When ordered Mg₀.₄Cd₀.₆S₀.₄Te₀.₆ (Imm2, no. 44) is calculated with mBEEF, the volume is 30.4 Å³ per atom.

When ScAs₃Se₂Te₄ (R3m, no. 160) is calculated with r2SCAN+SOC (remark: doubtful: it includes the strain energy of another functional's geometry), the ΔEf is -0.41 eV/atom.

We ran GFN1-xTB (tight binding) on ordered Sn₀.₁Si₀.₃Ge₀.₆ (Cm, no. 8) (pressurized to 4 GPa) (remark: without LO-TO splitting) and found that its top zone-centre optical mode is 382 cm^-1.

When BaSiF₆ (R-3m, no. 166) (+3% uniaxial deformation along [0001], cell otherwise fixed) is calculated with r²SCAN, the E(ε) − E(0) is 4.367 meV atom⁻¹ and the σ_uniaxial (tensile > 0) is 3.335 GPa.

When LiHfRhGe (F-43m) is calculated with r²SCAN, the calculated band-gap energy is 1.76 eV.

When ordered ZnSe₀.₂₅Te₀.₇₅ (P4/mmm, no. 123) is calculated with MS2, the N(E) within ~0.2 eV of EF is 0.428 states/eV per atom.

We ran SG4 on MoAlN₂ (I4₁/amd, no. 141) and found that its N(E) within ~0.2 eV of EF is 0.334 states/eV per atom.

When La₂AgMg (Amm2, no. 38) is calculated with LDA+U (remark: doubtful), the N(E) within ~0.2 eV of EF is 0.960 states/eV per atom.

When VH (Cccm, no. 66) is calculated with r²SCAN, the density is 5.478 g/cm3, the mean nearest-neighbour distance is 1.763 angstrom, the a is 3.178 angstrom, the unit-cell edge length b is 4.419 angstrom, the cell parameter along the c axis is 4.487 angstrom and the ⟨dNN⟩ (V site, 4-fold coordination) is 1.763 angstrom. Experimentally, VH (phase not stated) has a density of 5.4 g/cm³.

We ran optB88-vdW on Pt₅AlGa (P4/mmm, no. 123) and found that its volume is 16.2 Å³ per atom.

We ran r²SCAN on AsOBr (P4/nmm, no. 129) and found that its reciprocal of the direction-averaged inverse hole effective mass is 0.664 m₀.

When Cu₂CaSnSe₃S (Cm, no. 8) is calculated with HSE (remark: doubtful), the reciprocal of the direction-averaged inverse hole effective mass is 0.619 m₀.

We ran HSE on PtGeSTe (C2/m, no. 12) and found that its volume is 21.5 Å³ per atom.

When ZrMoP (P-62m) is calculated with DFT-LDA, the volume is 15.4 Å³ per atom.

We ran r²SCAN on SrCaAgSb (F-43m, no. 216) and found that its a is 7.747 angstrom, its density is 5.105 g/cm3 and its mean nearest-neighbour distance is 3.354 angstrom.

We ran HSE on Ca₂CdSe₃ (Immm, no. 71) and found that its calculated min. direct gap is 1.146 eV.

We ran DFT-LDA on V₅Mo (P-3m1, no. 164) ((0001) in-plane biaxial strain of +2.4%, no out-of-plane cell relaxation) and found that its N(E) within ~0.2 eV of EF is 1.510 states/eV per atom.

When LiCuSc2Se4 (I-42m) (+1.8% shear strain between [100] and [001]) is calculated with r²SCAN, the total (electronic + ionic) dielectric constant is 9.0.

We ran PBE0 on HfSnS₂Se₂ (P-3m1, no. 164) (-0.5% isotropic strain within the (0001) plane) and found that its calculated band-gap energy is 1.41 eV.

We ran r2SCAN+rVV10 on FePt2Ni (Cmmm) and found that its volume is 13.4 Å³ per atom.

We ran GGA-PBEsol on CoPtSi₂ (Pmc2₁, no. 26) and found that its lowest ω_opt(Γ) (< 0 if imaginary) is 92.27 cm^-1, its total EPC strength λ is 0.285 and its mean free path le of conduction electrons at 300 K is 7.947 nm.

We ran GGA-PBEsol on chalcopyrite MgSiAs₂ (I-42d, no. 122) and found that its volume is 23.4 Å³ per atom.

When Zn₃InAlSeS₅ (R3, no. 146) is calculated with GGA-PBEsol, the reciprocal of the direction-averaged inverse hole effective mass is 0.724 m₀, the Hill shear modulus is 25.40 GPa, the isotropic Young's modulus in the Voigt–Reuss–Hill (VRH) scheme is 64.96 GPa, the elastic stiffness coefficient c11 is 77.39 GPa, the elastic stiffness coefficient c12 is 33.15 GPa and the elastic stiffness coefficient c13 is 27.63 GPa.

When LaSbAs₂O₈ (I-4, no. 82) is calculated with PBEsol0, the calculated band-gap energy is 5.07 eV.